Simulation summary

diamond cubic Si (space group Fd-3m), interstitial Ca, charge +1, spin 1/2, about C3v symmetry, nucleus: Si with 4 Si at 2.34 to 2.49 Å and 1 Ca at 2.81 Å, 2.81 Å from the atom with the most spin, mean of 3 alike by DD-PBE0 on HSE06 geometries (remark: probably depends on the cell's size) → net spin on the atom (in its Voronoi cell) 0.022 electrons
4H-SiC, F–O defect pair (F_i–O_i), 4H polytype, charge 0, spin 1/2, about Cs symmetry, nucleus: Si with 4 C at 1.88 to 1.91 Å, 4.6 Å from the atom with the most spin by DD-PBE0 on HSE06 geometries (remark: this charge is never the stable one) → net spin on the atom (in its Voronoi cell) 0.025 electrons
HfO2 (space group Pca2_1, orthorhombic), H–O defect pair (H_i–O_i), charge 0, spin 1/2, about C1 symmetry, nucleus: Hf with 8 O at 2.07 to 2.25 Å, 2.22 Å from the atom with the most spin by hybrid DFT (HSE06) (remark: this charge is never the stable one; the electron may be partly the host's own) → net spin on the atom (in its Voronoi cell) -0.010 electrons, net s spin on the atom (in its PAW sphere) -0.001 electrons, net p spin on the atom (in its PAW sphere) -0.001 electrons, net d spin on the atom (in its PAW sphere) -0.010 electrons